Crystal & Space group & System & Method & Remark & Result \\
\hline
the aqueous reaction H3PO4 + InCl2(NH2)(H2O) → NH3 + P(O)(OH)2(OInCl2(H2O)) & - & undissociated molecules at 1 mol/L in pure water, no explicit solvent & DLPNO-CCSD(T)/CBS//B3LYP-D4 plus ωB97M-V/SMD solvation & checked against only a few measurements & reaction Gibbs energy Δ$_r$G at 25 °C 2.8 kJ mol⁻¹ \\
a-InGaZnO (In:Ga:Zn = 1:1:2) & - & Zn atom (bonded to 4 O; 3.90 Å from the defect) at an O vacancy holding two H (charge +2; as one H on metal and a hydroxyl; the missing O was bonded to 1 In, 1 Ga and 2 Zn; nearest metals In at 2.0 Å, Zn at 2.2 Å, Zn at 2.4 Å, Ga at 2.6 Å and Zn at 3.5 Å) & LAK on r²SCAN geometries & such values missed their lab check; a learned potential made the glass; includes a lasting rearrangement of the glass & ⁶⁷Zn quadrupolar coupling constant C_Q 11.2 MHz \\
amorphous InGaZnO4 (cooled at 3 K/ps) & - & O atom (bonded to 2 In, 1 Ga and 1 Zn; 2.53 Å from the defect) at an O vacancy holding one H (charge -1; as H on metal; the missing O was bonded to 2 Ga and 1 Zn; nearest metals Ga at 1.6 Å, Zn at 1.7 Å, Ga at 2.1 Å, Ga at 3.1 Å and Zn at 3.5 Å) & r²SCAN & such values missed their lab check; a learned potential made the glass; it may ionize in a larger cell; metals trap two of the electrons, and in HSE06 such forms are almost never as stable as charge +1; the sign means little, as η is near 1 & C_Q(¹⁷O) -1.55 MHz; EFG tensor asymmetry 0.99 \\
tantalum atom replacing aluminum at the Σ3 [1$\bar{1}$0](112) symmetric tilt grain boundary in NiAl of CsCl type & - & substitutional at an Al site 3.6 Å from the GB plane, one solute per 0.80 nm² & r²SCAN & not checked against measurements & E$_{seg}$ relative to a substitutional site in bulk NiAl (negative if bound) 0.00 eV \\
a-HfO$_2$ (6.7 OH/nm²) & - & reaction Hf(NMe2)4 → HfC8H24N4(H)* (in which the surface's O-H bond parts, with what it took from the surface in brackets; Hf(NMe2)4 = tetrakis(dimethylamido)hafnium) at a full inhibitor layer of (diethylamino)trimethylsilane (bound by SiMe3(NEt2) + H* → SiC3H9* + C4H11N; 2.5 per nm²), less one molecule per cell,, supercell area 1.19 nm², p$_{gas}$ = 10 Pa & transition-state theory on optB88-vdW//r²SCAN+rVV10 & not checked against measurements; a product has no bond to the surface, and might desorb; one patch of a glass that a learned potential made; the product can fall back, so it assumes a further step that takes 1 s; with estimated vibrations & log10 of the net rate per site in s⁻¹ at 150 °C, ignoring competing reactions -9.8; log10 of the net rate per site in s⁻¹ at 250 °C, ignoring competing reactions -11.8; log10 of the net rate per site in s⁻¹ at 350 °C, ignoring competing reactions -13.2 \\
reaction H2* → 2 H* on Ni/Si-terminated NiSi(111) precovered with 5.2 H per nm² & - & lateral cell area: 1.16 nm² & rev-vdW-DF2 & this method missed its lab check on clean surfaces' barriers; the layer rearranges into a higher form than its reference, and a lower one may exist; the search may have missed a lower arrangement of the layer & intrinsic activation energy of the surface step, from the adsorbed reactant 0.58 eV; E$_{TS}$ − E(separately adsorbed products) 0.49 eV; TS energy vs. gas-phase reactant 0.50 eV \\
a-InGaZnO (In:Ga:Zn = 10:1:1) & - & O atom (bonded to 3 In and 1 Ga at 1.88 to 2.24 Å), pristine, quenched model 1 & r²SCAN & such values missed their lab check; a learned potential made the glass; the sign means little, as η is near 1 & C_Q(¹⁷O) 2.31 MHz; EFG tensor asymmetry 0.97 \\
an S vacancy near the interface of amorphous SiO2 on monolayer MoS2 & - & 1.5 Å into the monolayer MoS2 from interface 2, at a site bonded to 3 Mo & HSE06+D3(BJ) & one site in one model; the defect moves or rebonds away from this site; includes a wider rearrangement of the stack; not converged with the cell's size; this method missed its lab check & effective Hubbard correlation energy U of the defect at charge +1 0.33 eV \\
NH$_2$/H-terminated AlN(10$\bar{1}$0) (one NH$_2$ on each surface Al, one H on each surface N) & - & band of the rock of NH2 bonded to Al (the higher in wavenumber of 2 such; one mode per cell) at the reacting site after the step N-H* + Hf(NMe2)4 → N-Hf(NMe2)3* + HNMe2, A$_{cell}$ = 0.9 nm² & GGA-PBEsol & not checked against measurements; the product may have lower forms; less sure, as it couples to atoms that were held; rough, from few k-points & total in-plane IR intensity per cell (both components added) 100 km/mol \\
Si2ON2 & Cmc21 & P on Si's site & DD-RSH-CAM & this method missed its lab check & highest stable defect charge state 1 e; lowest stable charge state -1 e \\
amorphous Ga2O3 & - & O atom (bonded to 3 Ga; to 4 Ga without the defect; 2.13 Å from the defect) at an O vacancy holding one H (charge +1; as H on metal; the missing O was bonded to 3 Ga; nearest metals Ga at 1.9 Å, Ga at 2.2 Å, Ga at 2.3 Å, Ga at 3.3 Å and Ga at 3.7 Å) & r²SCAN & not checked against measurements; a learned potential made the glass; without the cell's charged background, about 0.2 eV higher per unit of positive charge; with the core hole its sign may differ & initial-state ΔBE(O 1s) vs. the O mean in the defect-free film 0.34 eV; initial-state O 1s core-level shift (CLS) from the same atom's binding energy in the pristine structure 0.15 eV \\
amorphous In-Zn oxide (In:Zn = 1:3) & - & O atom (neighbours Zn at 1.92 Å (which has 3 O), Zn at 1.99 Å (4 O), Zn at 2.02 Å (4 O), In at 2.20 Å (6 O); 2.75 Å from the defect) at an O vacancy (charge +1; the missing O was bonded to 1 In and 3 Zn; nearest metals Zn at 1.6 Å, In at 2.1 Å, Zn at 2.1 Å, Zn at 2.5 Å and Zn at 3.1 Å) & LAK on r²SCAN geometries & not checked against measurements; a learned potential made the glass; it may ionize in a larger cell; this form is never the stable one in HSE06 & isotropic ¹⁷O hyperfine constant a$_{iso}$ -40.8 MHz; oxygen-17 principal hyperfine parameter A of smallest magnitude -33.0 MHz; ¹⁷O hyperfine tensor eigenvalue of second-largest magnitude -33.2 MHz; largest-magnitude principal value of the ¹⁷O hyperfine tensor -56.0 MHz \\